Calculated properties

- tetragonal BCa$_{3}$N$_{3}$ (P4/mmm): optB88-vdW computed E$_{gap}$ 0.59 eV